Task: estimate the r²SCAN result for the Fe-Pt-Ag compound Fe3Pt4Ag (space group P4/mmm, #123).
Answer: density 15.13 g/cm³, energy above competing phases 14 meV/atom, cohesive energy 5.22 eV/atom and states at Fermi level 0.61 per eV per atom

When Mg2SnO4 (Fd-3m) is measured, the density is 4.74 g/cm³.
Task: estimate the r²SCAN result for inverse spinel Mg2SnO4 (space group Imma, #74).
Answer: density 4.76 g/cm³, energy above competing phases 10 meV/atom and cohesive energy 5.08 eV/atom

Q: What does r2SCAN+U give for MgFeVMo3O14 (space group P21, #4)?
A: The density is 3.62 g/cm³ and the energy above competing phases is 16 meV/atom.

Experiment gives SiTe2 (CdI2 type, P-3m1) a density of 4.39 g/cm³ (pycnometry).
Task: estimate the optB86b-vdW result for 1T-SiTe2.
Answer: density 5.68 g/cm³, energy above competing phases 73 meV/atom and states at Fermi level 0.56 per eV per atom

Q: What does r²SCAN give for barium platinum germanide (BaPt5Ge2) (space group Immm, #71)?
A: The density is 14.21 g/cm³, the cohesive energy is 5.40 eV/atom and the states at Fermi level is 0.33 per eV per atom.

Q: What does r2SCAN+U give for aluminum molybdenum oxide (AlMoO3) (space group P21/c, #14)?
A: The density is 5.73 g/cm³ and the energy above competing phases is 100 meV/atom.

Measurements on NbCl4 (C2/m) find a density of 3.2 g/cm³ (monoclinic, 298 K).
Q: What does r2SCAN+rVV10 give for niobium chloride (NbCl4) (space group C2/m, #12)?
A: The density is 3.21 g/cm³, the energy above competing phases is -16 meV/atom and the cohesive energy is 3.99 eV/atom.

Task: estimate the r2SCAN+rVV10 result for ordered Cd0.8Zn0.2Te (space group R3m, #160).
Answer: density 5.75 g/cm³, energy above competing phases 14 meV/atom and cohesive energy 2.46 eV/atom

Task: estimate the r²SCAN result for epsilon-Au3In.
Answer: density 15.92 g/cm³, energy above competing phases 0 meV/atom, cohesive energy 3.28 eV/atom and states at Fermi level 0.31 per eV per atom

Task: estimate the r2SCAN+rVV10 result for tantalum vanadium selenide (Ta2VSe6) (space group P-31m, #162).
Answer: density 7.36 g/cm³, energy above competing phases -11 meV/atom, cohesive energy 5.14 eV/atom and states at Fermi level 0.10 per eV per atom

Q: What does r²SCAN give for niobium nickel silicide (Nb2NiSi2) (space group C2/m, #12)?
A: The density is 7.04 g/cm³, the energy above competing phases is 25 meV/atom, the cohesive energy is 6.11 eV/atom and the states at Fermi level is 0.17 per eV per atom.

In the lab, CsTeF5 (Pnma) shows a density of 4.12 g/cm³ (orthorhombic, single crystal, measured density).
Q: What does r2SCAN+rVV10 give for CsTeF5 (space group Pnma, #62)?
A: The density is 4.47 g/cm³, the energy above competing phases is -48 meV/atom and the cohesive energy is 3.73 eV/atom.

Q: What does r²SCAN give for the Ca-Cu-In compound CaCuIn2 (space group Cmcm, #63)?
A: The density is 6.27 g/cm³, the energy above competing phases is 39 meV/atom, the cohesive energy is 3.10 eV/atom and the states at Fermi level is 0.28 per eV per atom.

Q: What does r²SCAN give for Fe4Ir (space group I4/m)?
A: The density is 11.09 g/cm³, the energy above competing phases is 5 meV/atom, the cohesive energy is 5.29 eV/atom and the states at Fermi level is 0.43 per eV per atom.

In experiments on Sr5Bi3 (P63/mcm), the density is 5.77 g/cm³ (Mn5Si3 type, X-ray diffraction).
Task: estimate the r2SCAN+rVV10 result for Sr5Bi3 (space group P63/mcm).
Answer: density 5.84 g/cm³, energy above competing phases -43 meV/atom, cohesive energy 3.27 eV/atom and states at Fermi level 0.05 per eV per atom

Q: What does r2SCAN+rVV10 give for Mg4CdSe5 (space group P3m1)?
A: The density is 3.78 g/cm³, the energy above competing phases is 17 meV/atom and the cohesive energy is 3.52 eV/atom.

Task: estimate the r²SCAN result for half-Heusler MgNiSb (space group F-43m).
Answer: density 6.19 g/cm³, cohesive energy 3.41 eV/atom and states at Fermi level 0.476 per eV per atom

Task: estimate the r²SCAN result for SrCa4O5 (space group I4/m).
Answer: density 3.77 g/cm³, energy above competing phases 24 meV/atom and cohesive energy 5.58 eV/atom

Task: estimate the r²SCAN result for yttrium gallium oxide (Y3GaO6) (space group R-3, #148).
Answer: density 5.34 g/cm³, energy above competing phases 47 meV/atom and cohesive energy 6.63 eV/atom

Task: estimate the r2SCAN+U result for MnAs2O6 (space group P-31m).
Answer: density 5.29 g/cm³ and energy above competing phases -57 meV/atom

Q: What does r2SCAN+rVV10 give for the Sc-Pt-Bi compound ScPtBi (space group F-43m, #216)?
A: The density is 11.05 g/cm³, the energy above competing phases is -154 meV/atom, the cohesive energy is 5.34 eV/atom and the states at Fermi level is 0.01 per eV per atom.

Q: What does r²SCAN give for elpasolite Rb2KGaF6 (space group Fm-3m)?
A: The density is 3.85 g/cm³, the energy above competing phases is -16 meV/atom and the cohesive energy is 4.11 eV/atom.

Q: What does optB86b-vdW give for tungsten silicide (W2Si) (space group I4/mcm, #140)?
A: The density is 15.11 g/cm³, the energy above competing phases is 52 meV/atom and the states at Fermi level is 0.59 per eV per atom.

Experimentally, BiFeO3 (R3c) has a density of 8.37 g/cm³.
Q: What does r2SCAN+U give for rhombohedral BiFeO3 (space group R3c)?
A: The density is 8.29 g/cm³ and the energy above competing phases is 4 meV/atom.

Task: estimate the r²SCAN result for the Y-Mg-Zn compound YMgZn4 (space group P6/mmm, #191).
Answer: density 5.70 g/cm³, energy above competing phases 0 meV/atom, cohesive energy 2.28 eV/atom and states at Fermi level 0.48 per eV per atom

In the lab, FeWO4 (P2/c) shows a density of 7.45 g/cm³ (ferberite).
Task: estimate the r2SCAN+U result for ferberite (FeWO4) (space group P2/c).
Answer: density 7.46 g/cm³ and energy above competing phases -78 meV/atom

Q: What does r²SCAN give for Nd2Fe15Co2 (space group R-3m)?
A: The density is 7.74 g/cm³, the energy above competing phases is 111 meV/atom and the states at Fermi level is 0.64 per eV per atom.

Measurements on BeH2 (amorphous) find a density of 0.65 g/cm³ (298 K).
Task: estimate the r²SCAN result for body-centered orthorhombic BeH2.
Answer: density 0.78 g/cm³, energy above competing phases -90 meV/atom and cohesive energy 2.91 eV/atom

When Si3N4 (P31c) is measured, the density is 3.2 g/cm³ (α, ceramic, hot pressed) and the cohesive energy is 3993.2 kJ/mol, or 5.9124 eV per atom (α).
Task: estimate the r²SCAN result for α-Si3N4 (space group P31c).
Answer: density 3.19 g/cm³, energy above competing phases -497 meV/atom and cohesive energy 6.02 eV/atom

Task: estimate the r2SCAN+rVV10 result for Sr2Bi2O2Te3 (space group C2/m, #12).
Answer: density 6.65 g/cm³, energy above competing phases -30 meV/atom and cohesive energy 3.99 eV/atom

Task: estimate the r2SCAN+rVV10 result for magnesium beryllium telluride (MgBe2Te3) (space group Cmc21, #36).
Answer: density 4.58 g/cm³, energy above competing phases 34 meV/atom and cohesive energy 3.47 eV/atom

Experimentally, YSb (Fm-3m) has a density of 5.97 g/cm³ (298 K) and a cohesive energy of 911 kJ/mol (heats of formation).
Task: estimate the r²SCAN result for rock-salt YSb (space group Fm-3m).
Answer: density 5.84 g/cm³, energy above competing phases -307 meV/atom, cohesive energy 4.73 eV/atom and states at Fermi level 0.11 per eV per atom